ScAgNiSn (F-43m)
functional: HSE06 hybrid DFT
bulk modulus K: 114 GPa

As₂Cu₂MgSr (P3̄m1, no. 164)
functional: PET-OMat-S (machine-learned potential)
bulk modulus K: 65 GPa

Ge₂LuRu₄Si₂Y (Amm2, no. 38)
functional: DFT (PBEsol)
bulk modulus K: 160 GPa

CSc₂Sn (R3̄m, no. 166)
functional: SevenNet-0 (machine-learned potential)
bulk modulus K: 86 GPa

CN₂Ti₆Zr₃ (C2/m, no. 12)
functional: DFT (PBEsol)
bulk modulus K: 143 GPa

AgBr₅ClNa₂Tl (P1, no. 1)
functional: DFT (PBEsol)
bulk modulus K: 26 GPa

CdRh₃ (P6₃/mmc, no. 194)
functional: PET-MAD-S 1.6 (machine-learned potential)
bulk modulus K: 183 GPa

Ag₅Y (F4̄3m, no. 216)
functional: r2SCAN meta-GGA
bulk modulus K: 94 GPa